{"formula": "HfFe6Ge4Si2", "sg": "P6/mmm", "xc": "DFT (PBEsol)", "remark": "doubtful", "mean atomic volume [Å³ per atom]": 12.7}